{"compound": "gas-phase reaction SnH2(PMe3) → SnH2 + PMe3", "method": "CCSD(T)//PBE0-D3(BJ)", "remark": "not checked against measurements", "bond dissociation enthalpy at 298 K [kJ/mol]": 111.0}
{"compound": "gas-phase reaction PdCl2(cod) → PdCl2 + cod", "system": "cod: 1,5-cyclooctadiene", "method": "ωB97M(2)//PBE0-D3(BJ)", "remark": "not checked against measurements; spin-orbit coupling is treated only roughly", "bond dissociation enthalpy at 298 K [kJ/mol]": 305.9}
{"compound": "the gas-phase reaction SrCp2 → SrCp + Cp", "method": "CCSD(T)//PBE0-D3(BJ)", "remark": "not checked against measurements", "bond dissociation enthalpy at 298 K [kJ/mol]": 377.9}
{"compound": "gas-phase reaction MgCp(nPr) → MgCp + nPr", "method": "r²SCAN-D4//PBE0-D3(BJ)", "remark": "not checked against measurements", "bond dissociation enthalpy at 298 K [kJ/mol]": 218.0}
{"compound": "gas-phase reaction Nb(NtBu)Cl3 → Nb(NtBu)Cl2 + Cl", "method": "ωB97M(2)//PBE0-D3(BJ)", "remark": "not checked against measurements", "bond dissociation enthalpy at 298 K [kJ/mol]": 446.3}
{"compound": "gas-phase reaction MoF5(OH) → MoF5 + OH", "method": "r²SCAN-D4//PBE0-D3(BJ)", "remark": "not checked against measurements", "bond dissociation enthalpy at 298 K [kJ/mol]": 312.6}
{"compound": "gas-phase reaction Ni(EtCp)2 → Ni(EtCp) + EtCp", "method": "ωB97M-V//PBE0-D3(BJ)", "remark": "not checked against measurements", "bond dissociation enthalpy at 298 K [kJ/mol]": 336.5, "Gibbs energy of reaction at 298 K and 1 bar [kJ/mol]": 275, "Gibbs energy of reaction at 500 K and 1 bar [kJ/mol]": 232, "Gibbs energy of reaction at 700 K and 1 bar [kJ/mol]": 190}
{"compound": "gas-phase reaction Zn(CH2tBu)Cl → ZnCl + CH2tBu", "method": "PBE0-D3(BJ)", "remark": "the same calculation in ωB97M-V missed its lab check", "bond dissociation enthalpy at 298 K [kJ/mol]": 288.9, "reaction entropy at 298 K and 1 bar [J/(mol K)]": 178}
{"compound": "gas-phase reaction PbI3 → PbI2 + I", "method": "PBE0-D3(BJ)", "bond dissociation enthalpy at 298 K [kJ/mol]": 69.9, "reaction entropy at 298 K and 1 bar [J/(mol K)]": 121}
{"compound": "gas-phase reaction BH2(NHMe) → BH2 + NHMe", "method": "ωB97M(2)//PBE0-D3(BJ)", "remark": "not checked against measurements", "bond dissociation enthalpy at 298 K [kJ/mol]": 579.6}
{"compound": "gas-phase reaction Fe(hfac)2 → Fe(hfac) + hfac", "system": "hfac: hexafluoroacetylacetonato", "method": "ωB97M-V//PBE0-D3(BJ)", "remark": "not checked against measurements; a ground state's spin is unsure", "bond dissociation enthalpy at 298 K [kJ/mol]": 506.0, "Gibbs energy of reaction at 298 K and 1 bar [kJ/mol]": 439, "Gibbs energy of reaction at 500 K and 1 bar [kJ/mol]": 391, "Gibbs energy of reaction at 700 K and 1 bar [kJ/mol]": 343}
{"compound": "gas-phase reaction MoPhF5 → MoF5 + Ph", "method": "CCSD(T)//PBE0-D3(BJ)", "remark": "not checked against measurements", "bond dissociation enthalpy at 298 K [kJ/mol]": 149.7}
{"compound": "gas-phase reaction Ti(NMe2)4(CO) → Ti(NMe2)4 + CO", "method": "ωB97M-V//PBE0-D3(BJ)", "remark": "not checked against measurements; a ligand is only loosely held", "bond dissociation enthalpy at 298 K [kJ/mol]": 9.0, "Gibbs energy of reaction at 298 K and 1 bar [kJ/mol]": -29, "Gibbs energy of reaction at 500 K and 1 bar [kJ/mol]": -56, "Gibbs energy of reaction at 700 K and 1 bar [kJ/mol]": -83}
{"compound": "the gas-phase reaction Zr(NHMe)4 → Zr(NHMe)3 + NHMe", "method": "ωB97M(2)//PBE0-D3(BJ)", "remark": "not checked against measurements", "bond dissociation enthalpy at 298 K [kJ/mol]": 384.0}
{"compound": "the gas-phase reaction BCl3(NH2Me) → BCl3 + MeNH2", "method": "r²SCAN-D4//PBE0-D3(BJ)", "remark": "this method missed its lab check", "bond dissociation enthalpy at 298 K [kJ/mol]": 122.6}
{"compound": "the gas-phase reaction TaF4Cl → TaF3Cl + F", "method": "r²SCAN-D4//PBE0-D3(BJ)", "bond dissociation enthalpy at 298 K [kJ/mol]": 576.4}
{"compound": "gas-phase reaction NbBr3 → NbBr2 + Br", "method": "ωB97M-V//PBE0-D3(BJ)", "remark": "not checked against measurements", "bond dissociation enthalpy at 298 K [kJ/mol]": 345.9, "Gibbs energy of reaction at 298 K and 1 bar [kJ/mol]": 310, "Gibbs energy of reaction at 500 K and 1 bar [kJ/mol]": 285, "Gibbs energy of reaction at 700 K and 1 bar [kJ/mol]": 259}
{"compound": "gas-phase reaction SnMeF3 → SnMeF2 + F", "method": "ωB97M(2)//PBE0-D3(BJ)", "bond dissociation enthalpy at 298 K [kJ/mol]": 478.9}
{"compound": "gas-phase reaction SEt2 → SEt + Et", "method": "CCSD(T)//PBE0-D3(BJ)", "remark": "not checked against measurements", "bond dissociation enthalpy at 298 K [kJ/mol]": 300.2}
{"compound": "gas-phase reaction Se(vinyl)2 → Se(vinyl) + vinyl", "method": "CCSD(T)//PBE0-D3(BJ)", "remark": "not checked against measurements", "bond dissociation enthalpy at 298 K [kJ/mol]": 301.1}
{"compound": "gas-phase reaction GeMe3(O2CH) → GeMe3 + O2CH", "method": "r²SCAN-D4//PBE0-D3(BJ)", "remark": "not checked against measurements", "bond dissociation enthalpy at 298 K [kJ/mol]": 397.9}
{"compound": "gas-phase reaction RuBr2 → RuBr + Br", "method": "CCSD(T)//PBE0-D3(BJ)", "remark": "not checked against measurements; spin-orbit coupling is treated only roughly; the program warned about an electronic state", "bond dissociation enthalpy at 298 K [kJ/mol]": 347.0}
{"compound": "the gas-phase reaction MgCl(NCO) → MgCl + NCO", "method": "ωB97M(2)//PBE0-D3(BJ)", "remark": "not checked against measurements", "bond dissociation enthalpy at 298 K [kJ/mol]": 448.5}
{"compound": "gas-phase reaction Pb(NEt2)2 → Pb(NEt2) + NEt2", "method": "PBE0-D3(BJ)", "remark": "not checked against measurements", "bond dissociation enthalpy at 298 K [kJ/mol]": 171.9, "reaction entropy at 298 K and 1 bar [J/(mol K)]": 196}
{"compound": "gas-phase reaction SiBr(NMe2)3 → SiBr(NMe2)2 + NMe2", "method": "r²SCAN-D4//PBE0-D3(BJ)", "remark": "not checked against measurements", "bond dissociation enthalpy at 298 K [kJ/mol]": 364.7}
{"compound": "gas-phase reaction LaCp3(PH3) → LaCp3 + PH3", "method": "ωB97M-V//PBE0-D3(BJ)", "remark": "not checked against measurements", "bond dissociation enthalpy at 298 K [kJ/mol]": 47.6, "Gibbs energy of reaction at 298 K and 1 bar [kJ/mol]": 6, "Gibbs energy of reaction at 500 K and 1 bar [kJ/mol]": -23, "Gibbs energy of reaction at 700 K and 1 bar [kJ/mol]": -52}
{"compound": "gas-phase reaction TaCl(NH2)4 → Ta(NH2)4 + Cl", "method": "ωB97M(2)//PBE0-D3(BJ)", "bond dissociation enthalpy at 298 K [kJ/mol]": 435.3}
{"compound": "gas-phase reaction VO(NH2)3 → VO(NH2)2 + NH2", "method": "ωB97M(2)//PBE0-D3(BJ)", "remark": "not checked against measurements", "bond dissociation enthalpy at 298 K [kJ/mol]": 324.5}
{"compound": "gas-phase reaction AuCl(PF3) → AuCl + PF3", "method": "PBE0-D3(BJ)", "remark": "this method missed its lab check", "bond dissociation enthalpy at 298 K [kJ/mol]": 229.4, "reaction entropy at 298 K and 1 bar [J/(mol K)]": 161}
{"compound": "gas-phase reaction W(CO)5(N2) → W(CO)5 + N2", "method": "r²SCAN-D4//PBE0-D3(BJ)", "remark": "this method missed its lab check", "bond dissociation enthalpy at 298 K [kJ/mol]": 109.1}
{"compound": "the gas-phase reaction Mo(EtCp)(CO)2(NO) → Mo(EtCp)(CO)(NO) + CO", "method": "CCSD(T)//PBE0-D3(BJ)", "bond dissociation enthalpy at 298 K [kJ/mol]": 202.8}
{"compound": "gas-phase reaction Al(hfac)3 → Al(hfac)2 + hfac", "system": "hfac: hexafluoroacetylacetonato", "method": "ωB97M(2)//PBE0-D3(BJ)", "remark": "not checked against measurements; the program warned about an electronic state", "bond dissociation enthalpy at 298 K [kJ/mol]": 460.6}